formula & space group & system & functional & mean transverse strain [%] \\
\hline
Mo2PbSrO8 & I-4 & uniaxial strain ∥ [001]: +0.8% & HSE06 hybrid DFT & -0.213 \\
CdTeMoO6 & P-421m & uniaxial strain ∥ [110]: +1% & r2SCAN+rVV10 & -0.300 \\
AlGeTaO6 & P42nm & uniaxial strain ∥ [001]: +3% & HSE06 hybrid DFT & -0.899 \\
Hg3Be2S5 & R3m & -1% uniaxial strain along [0001] & r2SCAN meta-GGA & 0.411 \\
Nb2WSi3C6 & P3m1 & +1% uniaxial strain along [1-100] & r2SCAN meta-GGA & -0.239 \\
Nb3ScC2P2 & P3m1 & uniaxial strain ∥ [1-100]: -0.5% & r2SCAN meta-GGA & 0.126 \\
UCoP2 & P4/nmm & +1% uniaxial strain along [001] & DFT (PBEsol) & -0.319 \\
Pt7Cr & I4/mmm & uniaxial strain ∥ [001]: -3% & r2SCAN meta-GGA & 1.219 \\